DFT results

bare W(100), one impact of a neutral 8 eV He atom, incident along the normal, on a line that passes 0.42 Å from W at the top and 1.76 Å from W 1.5 Å below the top, slab at 0 K
functional: r2SCAN molecular dynamics
remark: one trajectory, not a mean
greatest depth of the He (below the host's highest atom, negative above it): -1.14 Å
closest approach of the projectile to any W atom: 1.24 Å
greatest recoil energy of any of the slab's W atoms: 0.49 eV